Formula & Symmetry & Case & Theory & CBM effective mass [m_e] \\
\hline
WMoS2Se2 & Cm & sheet, 1 layer & PBE+D3(BJ) & 0.49 \\
Na₂Li₄CdCl₈ & No. 139 & - & PBE+D3(BJ) & 0.51 \\
InGa₃Se₄ & No. 8 & atomically thin sheet, 1 layer & PBE+D3(BJ) & 0.16 \\
Li₄BaN₂ & No. 141 & - & DFT-PBE & 0.31 \\
CdZn₄Te₅ & No. 160 & - & DFT-PBEsol & 0.08 \\
ScBiSSeTe & - & sheet & DFT (LDA) & 0.38 \\
CdI2-type magnesium diiodide & No. 164 & - & r²SCAN+D3(BJ) & 0.48 \\
MgCdZn₆O₈ & No. 6 & - & DFT-PBE & 0.15 \\
ZnCd₃TeSe₃ & No. 160 & - & DFT-PBEsol & 0.06 \\
Sc₃In₃Y₂N₈ & No. 6 & - & optB88-vdW & 0.22 \\
ZnSiS3 & Cc & - & DFT-PBE & 0.63 \\
Sn2SSe3 & P21/m & - & r²SCAN+D3(BJ) & 0.35 \\